DFT results

WC-type MoN [P-6m2], +2% uniaxial strain along [1-100] | PET-MAD-S 1.6 (machine-learned potential) | E_strained − E_unstrained 3.923 meV per atom | uniaxial stress (tension positive) 6.257 GPa
Ge5SnN8 [I-4] | DFT (PBEsol) | lowest ω_opt(Γ) (< 0 if imaginary) 104.0 1/cm | mean electronic dielectric constant ε∞ 6.137 | direction-averaged n(0) 2.477
MnCoS2 [R-3m], uniaxial [0001] strain of +1% | CHGNet 0.3.0 (machine-learned potential) | V/N 14.1 A^3/atom
CdZnS2 [R3m] | PET-OMAD-S (machine-learned potential) | lowest ω_opt(Γ) (< 0 if imaginary) 53.66 1/cm
In8Te3Se3S2 [P3m1], +1.5% shear, axes [1-100] and [0001] | PBE+D3(BJ) | avg. NN distance rNN 2.701 Å | minimum distance from S to its nearest neighbors 2.589 Å | longest S–neighbour distance in the first coordination sphere 2.595 Å
Ta2PSbS2 [Cm], +2.25% shear, axes [010] and [100] | PW91 | calculated VBM–CBM gap 0.00 eV
Gd2ScNbO7 [Imma] | PBE+U | magnetic moment per atom 1.27 Bohr magnetons per atom
Ge3C [P3m1], -1.6% biaxial strain in the (0001) plane | DFT (LDA) (remark: doubtful) | Fermi-surface average of vF 4.891 10⁵ m/s